Simulation summary

amorphous In-Ga-Zn oxide (In:Ga:Zn = 4:2:3), O atom (bonded to 2 Ga and 1 Zn; 1.99 Å from the defect) at interstitial H (charge -1; as a hydroxyl; nearest metals Ga at 2.4 Å, Zn at 2.5 Å, Ga at 2.8 Å, Ga at 2.9 Å and In at 3.0 Å) by LAK on r2SCAN geometries (remark: such values missed their lab check; a learned potential made the glass; it may ionize in a larger cell; metals trap two of the electrons, and in HSE06 such forms are almost never as stable as charge +1; includes a lasting rearrangement of the glass; the sign means little, as η is near 1) => nuclear quadrupole coupling constant C_Q of ¹⁷O -3.10 MHz